First-principles data

crystal & symmetry & system & theory & remark & result \\
\hline
Sc2 Zn2 Zr3 & R3m, No. 160 & (11-20) facet, 7.2 Å thin film & DFT-PBEsol & - & density of states within about 0.2 eV of the Fermi energy 1.270 states/eV per atom \\
Al1 Fe2 Hf1 & P4/mmm, No. 123 & neutral iron-on-hafnium antisite defect (Fe_Hf), 32-atom supercell, elemental reference states & DFT-PBEsol & doubtful: two programs disagree under PBEsol & ΔEf 1.08 eV \\
Ge2 Rh2 U1 & P4/nmm, No. 129 & - & DFT-PBEsol & not the ground state & cell length a 4.129 angstrom; c 10.01 angstrom; mass density 11.47 g/cm³; mean NN distance 2.555 angstrom; min. internuclear distance 2.372 angstrom \\
Ga3 Mg1 Pt4 Sr2 & P-4m2, No. 115 & neutral platinum-on-gallium antisite defect (Pt_Ga) (8-fold site), supercell of 40 atoms & DFT-PBEsol & - & density of states within about 0.4 eV of the Fermi energy 0.429 states/eV per atom \\